{"compound": "ScAsS", "space_group": "P4/nmm", "method": "PET-OMat-S (machine-learned potential)", "volume [Å^3/atom]": 18}